bare C54-phase TiSi₂(001), surface Si atom (bonded to 2 Si and 4 Ti, and to Si of the adsorbate; 0.2 Å below the adsorbate-free surface's top heavy atom) beside intact adsorbed SiH2(NHtBu)2, coverage = 0.64/nm2; PBEsol ΔSCF on r2SCAN+rVV10 geometries (remark: its lab check passed, but had no case like this; the thin slab distorts; the surface is metastable, as it has a lower form; at best metastable, as a reacted form is lower); core-level Si 2p3/2 binding energy (from the Fermi level, calibrated to one measured line): 99.11 eV; core-level Si 2p3/2 binding-energy shift (relative to the substrate's own line): -0.05 eV
reaction H2* → 2 H* on Si-terminated MnP-type RhSi(011) (axes b < a < c) precovered with 8.8 Cl per nm², periodic surface cell of 1.58 square nanometres; r2SCAN+rVV10//rev-vdW-DF2 (remark: not checked against measurements); reaction energy (each species adsorbed separately): -0.70 eV
polar o-Hf₀.₅Zr₀.₅O₂ with 6.25% of the cations replaced by Sn, (001)-oriented film at +2% epitaxial strain, biaxial, one Hf₁₅Zr₁₅Sn₂O₆₄ special quasirandom structure, uniform switching in which polar layers become spacers and vice versa; DFT (r2SCAN) (remark: the same calculation in r2SCAN+rVV10 missed its lab check; real films switch at far lower fields); intrinsic coercive field from the path's steepest slope (forward): 26.3 MV/cm; intrinsic coercive field from the path's steepest slope (backward): 29.5 MV/cm
first-order saddle point on the gas-phase ligand-exchange pathway from BBr₂CH₃ + Al(CH₃)₃ to BBr(CH₃)₂ + Al(CH₃)₂Br, on the singlet potential energy surface; ωB97X-D3(BJ); magnitude of the imaginary frequency: 237 cm-1; total Hirshfeld charge on the first reactant's atoms: 0.14 e
fluorinated silicate glass (SiOF) containing 7 at.% F (Si₃₆F₈O₆₈ cell), reaction Si-O + HBr → Si-Br + H-O of one molecule with one Si-O bond, at one 1.59 Å bond picked as typical, with the attacked Si bonded to 1 F and 3 O, and the leaving O to 2 Si at an angle of 153° to the bond, with the molecule beside it, before it reacts; r2SCAN+rVV10 (remark: the glass is a bond-switching model); distance from the attacked Si to the leaving O: 1.60 Å; distance from the attacked Si to the molecule's Br: 3.97 Å; distance from the molecule's Br to the transferred H: 1.43 Å; distance from the leaving O to the transferred H: 3.03 Å
α-SiO₂ (quartz) (101̄0) with 7.6 vicinal Si–OH per nm², etch step (*O)2SiF2 + H2O(g) → (*O)SiF2(OH) + *OH (H2O breaking the Si-O back bond; once the site has reacted with 1 HF), lateral cell size: 1.31 nm²; r2SCAN+rVV10 (remark: charges from the smooth valence density); total Bader charge of the atoms that came from the gas (at the transition state): -0.06 e; total Bader charge of the atoms that came from the gas (with the products adsorbed): -0.09 e
Pt(111) (clean surface), C atom (in CH3In; bonded to 3 H and In) of reacted InMe3 (split into CH3In (on Pt) and 2 × CH3 (on Pt)), coverage = 0.94/nm2; r2SCAN on r2SCAN+rVV10 geometries (remark: other products may be lower; a charge-transfer final state, so the main line may lie higher); Bader charge of C (with the core hole, counting its charge): -1.19 e; adsorbate's gain of Bader electrons with the core hole (which overstates the charge transfer): 0.82
amorphous In-Ga-Zn-O (In:Ga:Zn = 2:3:1), Zn atom (bonded to 4 O; 3.70 Å from the defect) at interstitial H (charge -1; as H on metal; nearest metals In at 1.8 Å, Zn at 1.9 Å, Ga at 2.3 Å, In at 2.6 Å and In at 3.5 Å); LAK on r2SCAN geometries (remark: such values missed their lab check; a learned potential made the glass; usually not the lowest form at this charge; includes a lasting rearrangement of the glass); quadrupole coupling C_Q of ⁶⁷Zn: -13.9 MHz